Computed values

[vdW-DF-C09] NiSnF6 in R-3, no. 148, -1% uniaxial strain along [0001] (remark: doubtful: it relaxed to a cell whose proportions differ from the given one's by over 8%): lowest Γ-point phonon frequency excluding acoustic modes (imaginary reported as negative) = 147.2 1/cm
[DFT-PBEsol] CsNaHgSe2 in I-4m2: lowest Γ-point phonon frequency excluding acoustic modes (imaginary reported as negative) = 42.95 1/cm
[PET-OMAD-S (machine-learned potential)] W4NbC5 in Amm2, no. 38: lowest Γ-point phonon frequency excluding acoustic modes (imaginary reported as negative) = 153.3 1/cm
[DFT-PBEsol] Ga2B2NAs3 in Cm: lowest Γ-point phonon frequency excluding acoustic modes (imaginary reported as negative) = -553.7 1/cm